- bare Co(0001) vs. a-SiO2 (4.1 OH/nm²), initial uptake of MoCl5 after the inhibitor acetylacetone (enol) (100 Pa; a layer with a one-molecule gap in each cell wherever it stays), precursor at 10 Pa: transition-state theory on optB88-vdW//r²SCAN+rVV10 (no better than guessing on published processes) (remark: r2SCAN+rVV10 missed its lab check on sticking probabilities; first steps on ideal surfaces, not a film's selectivity; one patch of a glass that a learned potential made; the slab has a lower form; this approach missed its lab check on selectivity; uptake on Co(0001) may be too high; uptake on SiO2 may be too low) orders of magnitude by which uptake on Co(0001) is faster than on SiO2 at 250 °C 0.0, orders of magnitude by which uptake on Co(0001) is faster than on SiO2 at 400 °C 0.4, orders of magnitude by which uptake on Co(0001) is faster than on SiO2 at 550 °C 1.0
- OH-terminated α-cristobalite SiO2(101) (4.9 single silanols/nm²), etch step (*NH)2(*O)SiF + CH3F(g) → (*NH)(*O)SiF2 + *NH(CH3) (CH3F breaking the Si-N back bond; NH in place of two of the site's O neighbours), 1.63 nm² cell: rev-vdW-DF2//r²SCAN+rVV10 (remark: r2SCAN+rVV10 missed its lab check on barriers; a lower path may exist) reaction barrier with respect to the adsorbed reactant 2.91 eV, ETS relative to the separated reactants 2.47 eV, activation energy of the reverse reaction, measured from an intermediate 2.48 eV
- clean Ru(0001), AlCl3 adsorbed on a full inhibitor layer of butanethiol (bound by BuSH → C4H9S* + ½ H2; 5.7 per nm²), 1.57 nm² cell: r²SCAN+rVV10 minimum Al(molecule)–C(inhibitor) distance 2.50 angstrom, precursor Al height relative to the top of the undisturbed layer (highest heavy atom) 1.8 angstrom, Bader net charge of the adsorbate 0.01 e
- AlN(000-1) surface with hydrogen adatoms, reaction Ga(CH3)3(g) + H* → Ga(CH3)2* + CH4(g) (exchange with a surface group; the molecule's C atom bonds to the surface group's H atom, and the rest of the molecule stays on the surface) at a surface N atom, H on three top atoms in four, 1.00 nm² cell: r²SCAN+rVV10 (remark: not checked against measurements) ΔE_ads before reaction (negative if bound) -1.73 eV, reaction energy from separated reactants to separated products -1.02 eV, reaction energy to the adsorbed product state, referenced to the separated reactants, before desorption -0.93 eV
- COOH* → CO2* + H* on Al/Rh-terminated RhAl(110): rev-vdW-DF2 (remark: this method missed its lab check) reaction barrier measured from the adsorbed reactant 1.08 eV
- transition state in the aqueous cleavage of the Ge-H bond of GeH2(SiH3)-H (a cluster model of SiGe) by water, 3 further explicit waters, in pure water, direct path with no adduct; at this point: Ge-O forms, Ge-H breaks and 4 H transfers: B3LYP-D4/C-PCM germanium–hydrogen separation along the bond to the leaving group 1.805 angstrom, abs(ν_imag) 330 cm⁻¹, internuclear distance of the nascent Ge–O bond 2.079 angstrom, angle of the bond being formed to the leaving-group bond 172 deg
- borosilicate glass (BSG) with 4 B atoms per 15 Si atoms (Si30B8O72 cell), reaction B-O + HF → B-F + H-O of one molecule with one B-O bond, at one 1.37 Å bond picked for a low transition state, with the attacked B bonded to 3 O, and the leaving O to 1 B and 1 Si at an angle of 125° to the bond: r²SCAN+rVV10 (remark: this method missed its lab check on reaction energies; the glass is a bond-switching model; the attacked bond doesn't fully break) energy of reaction from the separated gas molecule and glass, negative when energetically favored -0.49 eV
- reaction in which the F⁻ anion splits the Si–O bond of Si(OH)3–OAl(OH)2(H2O) (a cluster model of aluminum silicate) in water, 3 further explicit waters, etchant at 1 mol/L, associative path: ωB97M-V/C-PCM//B3LYP-D4 (remark: this method missed its lab check; the metal has fewer neighbors than in many solids, so may react far more easily than its film; the metal may hold too few waters; forms with a further bridge, which can be much lower, were left out) overall free-energy barrier ΔG‡ (25 °C, largest climb from the reactants or any earlier minimum) 67.4 kJ mol⁻¹, log10 of the Eyring rate constant per bond (s⁻¹) at 25 °C and 1 M etchant 1.0
- an adlayer of N(CH3)2 on Si-terminated hexagonal MoSi2(10-11), 1.07 nm² cell: optB88-vdW//rev-vdW-DF2 (remark: not checked against measurements) average formation energy ΔE_form per adsorbed species at 0.9 adsorbates/nm², with gaseous CH4, NH3 and H2 as references 0.79 eV, average formation energy ΔE_form per adsorbed species at 1.9 adsorbates/nm², with gaseous CH4, NH3 and H2 as references 0.87 eV, average formation energy ΔE_form per adsorbed species at 2.8 adsorbates/nm², with gaseous CH4, NH3 and H2 as references 0.94 eV
- aqueous C5H6N⁺ ion, singlet; ligand, in any protonation state: pyridine: ωB97M-V/SMD//B3LYP-D4 with 12 explicit outer waters average total IAO charge on the outer-sphere water molecules 0.10 e
- bare Si(100), with buckled dimers (p(2×2)), W atom (in Cl2OW; bonded to O and 2 Cl, and to Si of the surface) of reacted WOCl4 (split into Cl2OW (on Si) and 2 × Cl (on Si)), coverage 0.85 per nm²: r²SCAN+rVV10 (remark: other products may be lower) bond length d(W-O) 1.85 angstrom, minimum bond distance r_min(W–Cl) 2.23 angstrom, longest W–Cl bond length 2.27 angstrom, W–Si bond length to the surface 2.33 angstrom, height along the surface normal, measured from the adsorbate-free slab's topmost heavy atom 1.8 angstrom
- low-density amorphous InGaZnO4 (4.75 g/cm³), Ga atom (bonded to 4 O; 2.42 Å from the defect) at interstitial H (charge +1; as a hydroxyl; nearest metals Ga at 2.4 Å, Zn at 2.5 Å, Zn at 2.7 Å, Zn at 2.7 Å and Zn at 3.2 Å): LAK on r²SCAN geometries (remark: such values missed their lab check; a learned potential made the glass; the sign means little, as η is near 1) NQCC C_Q for Ga-71 -18.0 MHz
- clean TiN (100) facet, tricarbonyl(2,3-dimethylbutadiene)ruthenium adsorbed on a full inhibitor layer of aniline (bound by aniline → C6H6N* + ½ H2; 4.5 per nm²), 1.78 nm² cell: rev-vdW-DF2//r²SCAN+rVV10 (remark: not checked against measurements; its electronic state is in doubt) adsorption energy for molecular (undissociated) adsorption, negative if favourable -0.37 eV
- subsurface interstitial H under the Si-terminated CoSi2(111) surface, the most weakly bound atom of an adsorbed layer of 10.1 H atoms/nm² (5 per cell), with the others left on the surface, most stable site 2.58 to 5.16 Å deep: BEEF-vdW on rescaled rev-vdW-DF2 geometries (remark: the same calculation in rev-vdW-DF2 missed its lab check on pure metals; the thin clean slab is slightly more stable with its upper planes slid) energy relative to adsorbed H 1.33 eV
- the gas-phase reaction GeCl2(OiPr)2 → GeCl2(OiPr) + OiPr: a collision-limit estimate on ωB97M-V//PBE0-D3(BJ) (remark: not checked against measurements) upper-bound log10 k(p→∞) at 200 °C, with k in s⁻¹ -19.7, upper-bound log10 k(p→∞) at 300 °C, with k in s⁻¹ -12.7, upper-bound log10 k(p→∞) at 400 °C, with k in s⁻¹ -7.7
- one Sb atom on free-standing monolayer 1H-MoSe2 with one Mo vacancy: r²SCAN+rVV10 (remark: not checked against measurements; the top is a crossing of two electronic states; assumes that the spin changes freely; leaving the opening costs more) through-plane migration barrier across the sheet from the deepest site 2.45 eV